trigonal CdSnCl6 (space group P312); PBEsol+D3; average electron effective mass: 0.26 m₀
cubic CsPCl6 (space group F-43m); DFT (PBEsol) (remark: doubtful); orientationally averaged effective hole mass (harmonic average): 2.672 m₀
tetragonal Ca2LuPt7P3 (space group I-4m2); hybrid DFT (HSE06); average volume per atom: 17 Å³/atom
tetragonal Ag5Cu4 (space group I4/mmm); PET-OMat-S (machine-learned potential); average volume per atom: 15 Å³/atom
Cu2S3 (space group R-3m); DFT-LDA; DOS within ~0.2 eV of E_F: 0.592 states/eV per atom
tetragonal Mn3FePt4 (space group P4/mmm); PBEsol+DMFT (remark: not the ground state); largest screened d-shell local moment in the paramagnetic phase: 3.990 μ_B; highest instantaneous on-site magnetic moment of the d electrons: 4.089 μ_B
cubic Ru2FeAl (space group Fm-3m); DFT (PBEsol) (remark: not the ground state); DOS within ~0.2 eV of E_F: 0.720 states/eV per atom; mean Fermi velocity ⟨v_F⟩: 3.186 10⁵ m/s; spin polarization P close to the Fermi level: 57.17 %; G_Hill: 125.5 GPa; E_Hill: 320.5 GPa; elastic stiffness c11: 357.3 GPa
Ba2Si3O8 (space group P21); r²SCAN+D3(BJ)-ATM; calculated lowest direct band-gap energy E_dir: 5.244 eV
orthorhombic Y4SnPTe2 (space group Imma), ordered C2/m structure with 46% unlike-atom pairs; DFT-LDA (remark: doubtful: it includes the strain energy of another functional's geometry); formation energy per atom: -1.4 eV atom⁻¹
Pd5Au2Cu (space group I4/mmm), +2.25% uniaxial strain along [100]; SevenNet-0 (machine-learned potential); average volume per atom: 16 Å³/atom
rhombohedral CoPd3 (space group R-3m), at 15 gigapascals; DFT-LDA; calculated VBM–CBM gap: 0.0 eV
Zn4Si3GeO12 (space group P-1); DFT (PBEsol); average volume per atom: 9 Å³/atom